{"formula": "rocksalt NbC", "case": "(110) in-plane biaxial strain of +2%", "xc": "PET-OMAD-S (machine-learned potential)", "elastic strain energy [meV per atom]": 12.31, "mean in-plane stress σ_∥ (positive = tensile) [GPa]": 9.001}
{"formula": "Ga4AlPAs4", "sg": "R3m", "case": "-0.75% biaxial strain in the (0001) plane", "xc": "PET-OMat-S+D3(BJ) (machine-learned potential)", "elastic strain energy [meV per atom]": 1.250, "mean in-plane stress σ_∥ (positive = tensile) [GPa]": -1.207}
{"formula": "K2Li2ThO4", "sg": "C2/m", "case": "-2.25% equibiaxial strain in (001), other strain components zero", "xc": "PET-MAD-S 1.6 (machine-learned potential)", "elastic strain energy [meV per atom]": 7.117, "mean in-plane stress σ_∥ (positive = tensile) [GPa]": -3.373}
{"formula": "Al5N2P3", "sg": "R3m", "case": "-2.4% strain along [11-20], no Poisson relaxation", "xc": "PBEsol", "elastic strain energy [meV per atom]": 5.226, "uniaxial stress (tension positive) [GPa]": -4.494}